Simulation summary

[r²SCAN+rVV10//rev-vdW-DF2] surface reaction HCOOH(ads) → COOH(ads) + H(ads) on Cp-covered Mo(110) (2.3 Cp nm⁻²), 1.75 nm² cell (remark: the same calculation in rev-vdW-DF2 missed its lab check on clean surfaces' barriers): activation barrier relative to the adsorbed reactant = 0.32 eV, reverse barrier height, Eb,rev, from products at infinite separation on the surface = 0.96 eV
[r²SCAN on r²SCAN+rVV10 geometries] a free-standing (110) film of 8 cation layers cut from polar orthorhombic (Pca21) Hf0.5Zr0.5O2, polar axis c, Hf and Zr in alternate planes, with 1 HF taken up on each face per 37 Å² cell (remark: not checked against measurements; sensitive to the arrangement of H): vacuum-level difference ΔE_vac between the two sides (absolute value) = 0.00 eV
[DD-PBE0 on r²SCAN geometries] interstitial Rb in a-SiCN:H with 39 at.% H, Fermi level at mid-gap (remark: not checked against measurements; the glass is a bond-switching model): preferred charge state = 1 e
[DFT (PBEsol)] scandium-doped Hf0.5Zr0.5O2, antipolar orthorhombic phase (Pbca), 6.25% of cation sites doped, 1.56% of oxygen sites vacant as compensation, clamped to the polar phase's (111) plane at -1% biaxial strain, in its own lowest orientation, one quasi-random Hf15Zr15Sc2O63 cell (remark: not checked against measurements): relative energy with respect to the ferroelectric Pca2_1 film = -13.2 meV per formula unit
[RPBE//PBE0-D3(BJ)] gas-phase reaction CH3CH2CH3 → C2H5 + CH3: ΔH_298K of reaction = 332.7 kJ/mol
[LC-ωPBE-D3(BJ)/SMD//B3LYP-D4] oxidative attack of HO2⁻ on the Si–Si bond of the Si(OH)3–SiH3 cluster model of Si in water, no further explicit waters, etchant at 1 mol/L, multistep oxidation (remark: this method missed its lab check; the change with temperature is unreliable; with so few waters the separated reactants lie too high, so the etchant seems too reactive): log10(k_Eyring/s⁻¹) per bond at 80 °C with 1 mol/L etchant = 6.2
[DFT (r2SCAN)] monoclinic (P21/c) Hf0.5Zr0.5O2 with Ga on 12.5% of the cation sites and compensating vacancies on 3.12% of the O sites, clamped to the polar phase's (001) plane at +2% biaxial strain, in its own lowest orientation, one quasi-random Hf14Zr14Ga4O62 cell (remark: not checked against measurements): direction-averaged clamped-strain static permittivity = 18.5, clamped out-of-plane static permittivity, with the long and twofold axes both in the film plane = 20.3, average high-frequency dielectric constant ε∞ = 4.56, ε_min^S (static, smallest principal value) = 16.5, intermediate principal low-frequency dielectric constant at constant strain, ionic plus electronic = 18.5, largest principal static εr at constant strain = 20.4
[r²SCAN-D4//PBE0-D3(BJ)] the gas-phase reaction ZrCp(NMe2)3 + H2O → Zr(NMe2)3(OH) + CpH (remark: not checked against measurements): ΔH_298K for the reaction = 20.0 kJ/mol